Simulation summary

Compound & Case & Method & Remark & Quadrupole coupling C_Q of ¹⁷O [MHz] & Field-gradient asymmetry η \\
\hline
amorphous InGaZnO4 & O atom (neighbours Ga at 2.05 Å (which has 6 O), Zn at 2.05 Å (5 O), Ga at 2.09 Å (4 O), In at 2.15 Å (5 O); 2.85 Å from the defect) at an O vacancy (charge 0; the missing O was bonded to 2 Ga and 1 Zn; nearest metals Ga at 1.6 Å, Zn at 1.6 Å, Ga at 1.7 Å, Zn at 3.1 Å and In at 3.3 Å) & HSE06 on r2SCAN geometries & such values missed their lab check; a learned potential made the glass & 2.79 & 0.36 \\